Simulation summary

Compound  System  Functional  Remark  Result
amorphous GaZnO_x (Ga/Zn = 5/1)  O atom (bonded to 2 Ga and 1 Zn; 2.78 Å from the defect) at interstitial H (charge -1; as H on metal; nearest metals Ga at 1.5 Å, Ga at 2.0 Å, Ga at 3.2 Å, Zn at 3.3 Å and Ga at 3.6 Å)  LAK on r2SCAN geometries  such values missed their lab check; a learned potential made the glass; usually not the lowest form at this charge; includes a lasting rearrangement of the glass  ¹⁷O quadrupolar coupling constant C_Q 4.59 MHz
amorphous In-Ga-Zn oxide (In:Ga:Zn = 3:2:1)  O atom (bonded to 1 In and 2 Ga; 3.05 Å from the defect) at an O vacancy holding one H (charge -1; as H on metal; the missing O was bonded to 3 In and 1 Ga; nearest metals Ga at 2.0 Å, In at 2.3 Å, In at 2.3 Å, In at 2.8 Å and Zn at 3.5 Å)  r²SCAN  such values missed their lab check; a learned potential made the glass; it may ionize in a larger cell; metals trap two of the electrons, and in HSE06 such forms are almost never as stable as charge +1; includes a lasting rearrangement of the glass  ¹⁷O quadrupolar coupling constant C_Q 5.80 MHz; quadrupolar asymmetry 0.51
low-density non-crystalline InGaZnO4 (mass density 5.24 g/cm³)  O atom (bonded to 1 In and 2 Ga at 1.83 to 2.20 Å), undefected host, quenched structure no. 3  r²SCAN  such values missed their lab check; a learned potential made the glass  ¹⁷O quadrupolar coupling constant C_Q 6.42 MHz; quadrupolar asymmetry 0.65
a-In–Ga–Zn–O with cation ratio In:Ga:Zn = 4:2:3  O atom (bonded to 2 In and 1 Zn; 2.83 Å from the defect) at an O vacancy holding one H (charge -1; as H on metal; the missing O was bonded to 2 In and 2 Zn; nearest metals Zn at 1.8 Å, Zn at 1.9 Å, In at 2.1 Å, In at 2.5 Å and Zn at 3.6 Å)  LAK on r2SCAN geometries  such values missed their lab check; a learned potential made the glass; it may ionize in a larger cell; metals trap two of the electrons, and in HSE06 such forms are almost never as stable as charge +1  ¹⁷O quadrupolar coupling constant C_Q -4.83 MHz
amorphous In-Ga oxide (In:Ga = 1:1)  O atom (bonded to 2 In and 1 Ga at 1.84 to 2.13 Å), defect-free, quenched sample 1  HSE06 on r2SCAN geometries  such values missed their lab check; a learned potential made the glass  ¹⁷O quadrupolar coupling constant C_Q 5.86 MHz
a-In–Ga–Zn–O with cation ratio In:Ga:Zn = 5:1:3  O atom (bonded to 3 In and 1 Zn; 3.94 Å from the defect) at interstitial H (charge +1; as a hydroxyl; nearest metals Zn at 2.3 Å, In at 2.6 Å, In at 2.7 Å, In at 2.7 Å and Zn at 3.0 Å)  r²SCAN  such values missed their lab check; a learned potential made the glass  ¹⁷O quadrupolar coupling constant C_Q -2.23 MHz; quadrupolar asymmetry 0.77
a-In–Ga–Zn–O with cation ratio In:Ga:Zn = 3:1:2  O atom (bonded to 4 In; 3.49 Å from the defect) at an O vacancy (charge +2; the missing O was bonded to 3 In and 1 Zn; nearest metals Zn at 1.9 Å, In at 2.3 Å, In at 2.4 Å, In at 2.6 Å and In at 3.4 Å)  HSE06 on r2SCAN geometries  such values missed their lab check; a learned potential made the glass; includes a lasting rearrangement of the glass  ¹⁷O quadrupolar coupling constant C_Q -1.36 MHz
amorphous Ga2O3 (a-Ga2O3)  O atom (bonded to 3 Ga; 2.62 Å from the defect) at interstitial H (charge -1; as a hydroxyl; nearest metals Ga at 2.4 Å, Ga at 2.5 Å, Ga at 2.5 Å, Ga at 2.6 Å and Ga at 2.7 Å)  HSE06 on r2SCAN geometries  such values missed their lab check; a learned potential made the glass; metals trap two of the electrons, and in HSE06 such forms are almost never as stable as charge +1; includes a lasting rearrangement of the glass  ¹⁷O quadrupolar coupling constant C_Q 4.64 MHz
amorphous InZnO_x (In/Zn = 1/5)  O atom (bonded to 4 Zn at 1.91 to 2.13 Å), undefected host, quenched structure no. 2  HSE06 on r2SCAN geometries  such values missed their lab check; a learned potential made the glass  ¹⁷O quadrupolar coupling constant C_Q 2.95 MHz
amorphous In-Zn oxide (In:Zn = 1:3)  O atom (bonded to 1 In and 3 Zn at 1.99 to 2.07 Å), defect-free, quenched sample 1  LAK on r2SCAN geometries  such values missed their lab check; a learned potential made the glass  ¹⁷O quadrupolar coupling constant C_Q -2.69 MHz
amorphous InZnO_x (In/Zn = 5/1)  O atom (bonded to 3 In and 1 Zn at 2.02 to 2.23 Å), undefected host, quenched structure no. 1  r²SCAN  such values missed their lab check; a learned potential made the glass  ¹⁷O quadrupolar coupling constant C_Q -1.43 MHz; quadrupolar asymmetry 0.30
amorphous In-Ga-Zn oxide (In:Ga:Zn = 5:1:6)  O atom (of a hydroxyl; neighbours Zn at 2.14 Å (which has 4 O), In at 2.20 Å (6 O), In at 2.40 Å (6 O); H at 1.002 Å; 1.0 Å from the defect) at interstitial H (charge -1; as a hydroxyl; nearest metals In at 2.2 Å, Zn at 2.4 Å, Zn at 2.5 Å, In at 2.5 Å and In at 2.9 Å)  r²SCAN  such values missed their lab check; a learned potential made the glass; metals trap two of the electrons, and in HSE06 such forms are almost never as stable as charge +1; includes a lasting rearrangement of the glass  ¹⁷O quadrupolar coupling constant C_Q -4.11 MHz; quadrupolar asymmetry 0.45
amorphous In2O3  O atom (bonded to 3 In; 2.93 Å from the defect) at an O vacancy holding one H (charge +1; as H on metal; the missing O was bonded to 4 In; nearest metals In at 2.2 Å, In at 2.2 Å, In at 2.4 Å, In at 2.6 Å and In at 3.6 Å)  HSE06 on r2SCAN geometries  such values missed their lab check; a learned potential made the glass; includes a lasting rearrangement of the glass  ¹⁷O quadrupolar coupling constant C_Q 4.39 MHz
a-In–Ga–Zn–O with cation ratio In:Ga:Zn = 2:2:1  O atom (bonded to 2 In and 1 Ga at 1.92 to 2.12 Å), undefected host, quenched structure no. 4  HSE06 on r2SCAN geometries  such values missed their lab check; a learned potential made the glass  ¹⁷O quadrupolar coupling constant C_Q 3.74 MHz
amorphous InZnO_x (In/Zn = 1/1)  O atom (bonded to 3 In at 2.11 to 2.22 Å), undefected host, quenched structure no. 4  HSE06 on r2SCAN geometries  such values missed their lab check; a learned potential made the glass  ¹⁷O quadrupolar coupling constant C_Q 3.17 MHz
a-In–Ga–Zn–O with cation ratio In:Ga:Zn = 1:4:1  O atom (neighbours Ga at 1.82 Å (which has 5 O), Ga at 2.05 Å (4 O), In at 2.21 Å (4 O); 2.05 Å from the defect) at an O vacancy holding one H (charge -1; as H on metal; the missing O was bonded to 3 Ga; nearest metals Ga at 1.8 Å, Ga at 2.0 Å, Ga at 2.3 Å, In at 2.8 Å and Ga at 2.9 Å)  LAK on r2SCAN geometries  such values missed their lab check; a learned potential made the glass; metals trap two of the electrons, and in HSE06 such forms are almost never as stable as charge +1; includes a lasting rearrangement of the glass; the sign means little, as η is near 1  ¹⁷O quadrupolar coupling constant C_Q -2.59 MHz; quadrupolar asymmetry 0.90
a-In–Ga–Zn–O with cation ratio In:Ga:Zn = 1:3:2  O atom (bonded to 1 In and 2 Zn at 1.92 to 2.05 Å), undefected host, quenched structure no. 7  LAK on r2SCAN geometries  such values missed their lab check; a learned potential made the glass  ¹⁷O quadrupolar coupling constant C_Q -3.23 MHz
a-In–Ga–Zn–O with cation ratio In:Ga:Zn = 1:1:2  O atom (bonded to 1 In, 2 Ga and 1 Zn; to 1 In and 2 Ga without the defect; 3.40 Å from the defect) at an O vacancy holding one H (charge -1; as H on metal; the missing O was bonded to 1 In, 1 Ga and 2 Zn; nearest metals Zn at 2.1 Å, In at 2.3 Å, Zn at 2.3 Å, Ga at 2.5 Å and Ga at 3.4 Å)  HSE06 on r2SCAN geometries  such values missed their lab check; a learned potential made the glass; metals trap two of the electrons, and in HSE06 such forms are almost never as stable as charge +1; includes a lasting rearrangement of the glass  ¹⁷O quadrupolar coupling constant C_Q 2.01 MHz
amorphous GaZnO_x (Ga/Zn = 1/1)  O atom (bonded to 2 Ga and 1 Zn at 1.83 to 2.00 Å) (the higher in coupling of 2 such), undefected host, quenched structure no. 1  HSE06 on r2SCAN geometries  such values missed their lab check; a learned potential made the glass  ¹⁷O quadrupolar coupling constant C_Q 6.03 MHz
a-In–Ga–Zn–O with cation ratio In:Ga:Zn = 2:1:2  O atom (bonded to 2 In and 2 Zn; 2.97 Å from the defect) at an O vacancy (charge 0; the missing O was bonded to 1 In, 1 Ga and 1 Zn; nearest metals Ga at 1.5 Å, Zn at 1.6 Å, In at 2.2 Å, Zn at 3.3 Å and Zn at 3.4 Å)  LAK on r2SCAN geometries  such values missed their lab check; a learned potential made the glass  ¹⁷O quadrupolar coupling constant C_Q 2.87 MHz
amorphous InGaO_x (In/Ga = 1/5)  O atom (bonded to 3 Ga; 3.57 Å from the defect) at interstitial H (charge -1; as a hydroxyl; nearest metals Ga at 2.4 Å, Ga at 2.7 Å, In at 2.7 Å, Ga at 2.9 Å and Ga at 3.6 Å)  LAK on r2SCAN geometries  such values missed their lab check; a learned potential made the glass; metals trap two of the electrons, and in HSE06 such forms are almost never as stable as charge +1; includes a lasting rearrangement of the glass  ¹⁷O quadrupolar coupling constant C_Q 4.13 MHz
amorphous GaZnO_x (Ga/Zn = 1/5)  O atom (bonded to 4 Zn; 3.86 Å from the defect) at interstitial H (charge -1; as a hydroxyl; nearest metals Zn at 2.4 Å, Zn at 2.4 Å, Zn at 2.4 Å, Ga at 2.9 Å and Zn at 2.9 Å)  r²SCAN  such values missed their lab check; a learned potential made the glass; metals trap two of the electrons, and in HSE06 such forms are almost never as stable as charge +1  ¹⁷O quadrupolar coupling constant C_Q -1.61 MHz; quadrupolar asymmetry 0.79
a-In–Ga–Zn–O with cation ratio In:Ga:Zn = 1:2:1  O atom (bonded to 1 In, 2 Ga and 1 Zn at 1.91 to 2.14 Å), undefected host, quenched structure no. 4  r²SCAN  such values missed their lab check; a learned potential made the glass  ¹⁷O quadrupolar coupling constant C_Q -2.71 MHz; quadrupolar asymmetry 0.43
a-In–Ga–Zn–O with cation ratio In:Ga:Zn = 2:1:1  O atom (bonded to 2 In and 1 Ga; 4.00 Å from the defect) at an O vacancy (charge 0; the missing O was bonded to 1 In, 1 Ga and 1 Zn; nearest metals Ga at 1.5 Å, In at 1.7 Å, Zn at 2.0 Å, Ga at 3.1 Å and Zn at 3.5 Å)  r²SCAN  such values missed their lab check; a learned potential made the glass  ¹⁷O quadrupolar coupling constant C_Q 5.15 MHz; quadrupolar asymmetry 0.66
a-In–Ga–Zn–O with cation ratio In:Ga:Zn = 3:1:1  O atom (bonded to 2 In and 1 Zn at 1.90 to 2.15 Å), undefected host, quenched structure no. 4  HSE06 on r2SCAN geometries  such values missed their lab check; a learned potential made the glass  ¹⁷O quadrupolar coupling constant C_Q 5.09 MHz
a-In–Ga–Zn–O with cation ratio In:Ga:Zn = 4:1:1  O atom (neighbours Zn at 1.99 Å (which has 3 O), In at 2.15 Å (6 O), In at 2.17 Å (6 O); 2.88 Å from the defect) at interstitial H (charge -1; as H on metal; nearest metals Zn at 1.6 Å, In at 1.8 Å, In at 3.0 Å, Ga at 3.2 Å and In at 3.2 Å)  LAK on r2SCAN geometries  such values missed their lab check; a learned potential made the glass; usually not the lowest form at this charge  ¹⁷O quadrupolar coupling constant C_Q 2.29 MHz; quadrupolar asymmetry 0.64
amorphous InZnO_x (In/Zn = 1/2)  O atom (bonded to 1 In and 3 Zn; 2.75 Å from the defect) at an O vacancy holding one H (charge +1; as H on metal; the missing O was bonded to 2 In and 2 Zn; nearest metals Zn at 1.9 Å, In at 2.1 Å, In at 2.3 Å, Zn at 2.9 Å and Zn at 3.5 Å)  LAK on r2SCAN geometries  such values missed their lab check; a learned potential made the glass; the sign means little, as η is near 1  ¹⁷O quadrupolar coupling constant C_Q 2.26 MHz
a-In–Ga–Zn–O with cation ratio In:Ga:Zn = 1:3:6  O atom (bonded to 1 Ga and 3 Zn at 1.88 to 2.25 Å), undefected host, quenched structure no. 2  r²SCAN  such values missed their lab check; a learned potential made the glass; the sign means little, as η is near 1  ¹⁷O quadrupolar coupling constant C_Q 2.91 MHz; quadrupolar asymmetry 0.96